DFT results

At the rVV10 level, CClN (I4mm, no. 107) (pressurized to 1.5 GPa) shows a C44 of -3.42 GPa.
At the PET-MAD-S 1.6 (machine-learned potential) level, Nb₂VAu₂ (I4/mmm, no. 139) shows a C44 of 38.25 GPa, a Voigt-Reuss-Hill Poisson ratio ν_VRH of 0.376, a longitudinal sound speed in the polycrystalline material of 4.136 km/s, an aggregate shear-wave velocity VS of 1.846 km/s and a Debye characteristic temperature from elastic data of 241.8 K.
At the PET-OMat-S (machine-learned potential) level, Ni₄RhAl₅ (P4/mmm, no. 123) shows a C44 of 115.7 GPa, a Voigt-Reuss-Hill Poisson ratio ν_VRH of 0.295, a longitudinal sound speed in the polycrystalline material of 6.481 km/s, an aggregate shear-wave velocity VS of 3.492 km/s and a Debye characteristic temperature from elastic data of 502.2 K.
According to PET-OMat-S (machine-learned potential), TaPd₂Cu (P4/mmm, no. 123) has a C44 of 99.76 GPa, a Voigt-Reuss-Hill Poisson ratio ν_VRH of 0.325, a longitudinal sound speed in the polycrystalline material of 4.568 km/s, an aggregate shear-wave velocity VS of 2.324 km/s and a Debye characteristic temperature from elastic data of 314.2 K.
According to PET-OMat-S (machine-learned potential), Hf5WCo4 (P4/mmm) has a C44 of 59.38 GPa, a Voigt-Reuss-Hill Poisson ratio ν_VRH of 0.329, a longitudinal sound speed in the polycrystalline material of 4.159 km/s, an aggregate shear-wave velocity VS of 2.101 km/s and a Debye characteristic temperature from elastic data of 276.6 K.
According to MACE-MPA-0 (machine-learned potential), Cd₆HgTe₇ (R3m, no. 160) has a C44 of 10.40 GPa, a Voigt-Reuss-Hill Poisson ratio ν_VRH of 0.338, a longitudinal sound speed in the polycrystalline material of 2.955 km/s, an aggregate shear-wave velocity VS of 1.461 km/s and a Debye characteristic temperature from elastic data of 146.8 K.
According to MACE-MPA-0 (machine-learned potential), NaTbO2 (R-3m) has a C44 of 33.87 GPa, a Voigt-Reuss-Hill Poisson ratio ν_VRH of 0.236, a longitudinal sound speed in the polycrystalline material of 4.947 km/s, an aggregate shear-wave velocity VS of 2.907 km/s and a Debye characteristic temperature from elastic data of 393.9 K.
At the DFT-PBEsol level, Ti₃Te₄ (R3̄, no. 148) shows a C44 of 9.85 GPa, a Voigt-Reuss-Hill Poisson ratio ν_VRH of 0.365, a longitudinal sound speed in the polycrystalline material of 2.814 km/s, an aggregate shear-wave velocity VS of 1.297 km/s and a Debye characteristic temperature from elastic data of 145.0 K.
According to EAM (force field), WNi₇ (P6̄m2, no. 187) has a C44 of 42.50 GPa, a Voigt-Reuss-Hill Poisson ratio ν_VRH of 0.421, a longitudinal sound speed in the polycrystalline material of 4.476 km/s, an aggregate shear-wave velocity VS of 1.652 km/s and a Debye characteristic temperature from elastic data of 247.3 K.
At the MACE-MPA-0 (machine-learned potential) level, NaScAsH (P6₃mc, no. 186) (lattice fixed to that of NaAlAsH) shows a C44 of 23.26 GPa, a Voigt-Reuss-Hill Poisson ratio ν_VRH of 0.392, a longitudinal sound speed in the polycrystalline material of 4.706 km/s, an aggregate shear-wave velocity VS of 1.987 km/s and a Debye characteristic temperature from elastic data of 250.9 K.
According to MACE-MPA-0 (machine-learned potential), Zr₂CoN₂ (I4/mmm, no. 139) has a C44 of 89.95 GPa, a Voigt-Reuss-Hill Poisson ratio ν_VRH of 0.293, a longitudinal sound speed in the polycrystalline material of 7.232 km/s, an aggregate shear-wave velocity VS of 3.910 km/s and a Debye characteristic temperature from elastic data of 564.0 K.
According to SevenNet-0+D3(BJ) (machine-learned potential), In₃PAs₂ (I4̄m2, no. 119) has a C44 of 24.77 GPa, a Voigt-Reuss-Hill Poisson ratio ν_VRH of 0.329, a Vickers hardness (empirical model) of 3.288 GPa, a longitudinal sound speed in the polycrystalline material of 4.003 km/s, an aggregate shear-wave velocity VS of 2.022 km/s and a Debye characteristic temperature from elastic data of 224.2 K.
At the MACE-MPA-0 (machine-learned potential) level, MnRu₅Al₄ (P4/mmm, no. 123) shows a C44 of 127.5 GPa, a Voigt-Reuss-Hill Poisson ratio ν_VRH of 0.247, a longitudinal sound speed in the polycrystalline material of 6.827 km/s, an aggregate shear-wave velocity VS of 3.957 km/s and a Debye characteristic temperature from elastic data of 548.7 K.
According to MACE-MPA-0 (machine-learned potential), Co2B3 (P63/mmc) (remark: doubtful: it relaxed to a cell whose proportions differ from the given one's by over 8%) has a C44 of 167.2 GPa, a Voigt-Reuss-Hill Poisson ratio ν_VRH of 0.355, a longitudinal sound speed in the polycrystalline material of 7.545 km/s, an aggregate shear-wave velocity VS of 3.581 km/s and a Debye characteristic temperature from elastic data of 602.0 K.
At the SevenNet-l3i5 (machine-learned potential) level, CrAu₄Mg₃ (I4/mmm, no. 139) (remark: not the ground state; doubtful: it relaxed to a cell whose proportions differ from the given one's by over 8%) shows a C44 of 32.44 GPa, a Voigt-Reuss-Hill Poisson ratio ν_VRH of 0.413, a longitudinal sound speed in the polycrystalline material of 3.125 km/s, an aggregate shear-wave velocity VS of 1.201 km/s and a Debye characteristic temperature from elastic data of 154.8 K.
According to DFT (r2SCAN), CaZn (Pm3̄m, no. 221) has a C44 of 33.05 GPa, a Voigt-Reuss-Hill Poisson ratio ν_VRH of 0.224, a longitudinal sound speed in the polycrystalline material of 4.408 km/s, an aggregate shear-wave velocity VS of 2.628 km/s and a Debye characteristic temperature from elastic data of 298.7 K.
At the PET-OMAD-S (machine-learned potential) level, Y₄Au₃Zn (P4/mmm, no. 123) shows a C44 of 38.85 GPa, a Voigt-Reuss-Hill Poisson ratio ν_VRH of 0.314, a longitudinal sound speed in the polycrystalline material of 3.634 km/s, an aggregate shear-wave velocity VS of 1.892 km/s and a Debye characteristic temperature from elastic data of 224.2 K.
At the SevenNet-l3i5 (machine-learned potential) level, CaVIrGe₂ (I4̄m2, no. 119) shows a C44 of 34.44 GPa, a Voigt-Reuss-Hill Poisson ratio ν_VRH of 0.335, a longitudinal sound speed in the polycrystalline material of 4.135 km/s, an aggregate shear-wave velocity VS of 2.058 km/s and a Debye characteristic temperature from elastic data of 259.9 K.
At the DFT-PBEsol level, Ca4HgPb2 (R-3m) shows a C44 of 22.56 GPa, a Voigt-Reuss-Hill Poisson ratio ν_VRH of 0.223, a longitudinal sound speed in the polycrystalline material of 3.337 km/s, an aggregate shear-wave velocity VS of 1.993 km/s and a Debye characteristic temperature from elastic data of 208.8 K.
At the SevenNet-0 (machine-learned potential) level, LaVS₄ (I4₁/a, no. 88) shows a C44 of 13.56 GPa, a Voigt-Reuss-Hill Poisson ratio ν_VRH of 0.365, a longitudinal sound speed in the polycrystalline material of 4.217 km/s, an aggregate shear-wave velocity VS of 1.943 km/s and a Debye characteristic temperature from elastic data of 226.6 K.
According to PET-OMat-S (machine-learned potential), InAlSe₂ (P4/mmm, no. 123) has a C44 of 16.98 GPa, a Voigt-Reuss-Hill Poisson ratio ν_VRH of 0.312, a longitudinal sound speed in the polycrystalline material of 3.662 km/s, an aggregate shear-wave velocity VS of 1.914 km/s and a Debye characteristic temperature from elastic data of 222.5 K.
At the PET-OMat-S (machine-learned potential) level, PdIn₄ (I4₁/a, no. 88) shows a C44 of 12.57 GPa, a Voigt-Reuss-Hill Poisson ratio ν_VRH of 0.388, a longitudinal sound speed in the polycrystalline material of 2.797 km/s, an aggregate shear-wave velocity VS of 1.199 km/s and a Debye characteristic temperature from elastic data of 138.2 K.
According to PET-OMat-S (machine-learned potential), NbIrCuAl (P4₂/mmc, no. 131) has a C44 of 83.63 GPa, a Voigt-Reuss-Hill Poisson ratio ν_VRH of 0.385, a longitudinal sound speed in the polycrystalline material of 4.907 km/s, an aggregate shear-wave velocity VS of 2.125 km/s and a Debye characteristic temperature from elastic data of 289.9 K.
At the MACE-MPA-0 (machine-learned potential) level, MgBeZn₂Se₄ (I4̄2m, no. 121) shows a C44 of 37.46 GPa, a Voigt-Reuss-Hill Poisson ratio ν_VRH of 0.299, a longitudinal sound speed in the polycrystalline material of 4.644 km/s, an aggregate shear-wave velocity VS of 2.487 km/s and a Debye characteristic temperature from elastic data of 291.8 K.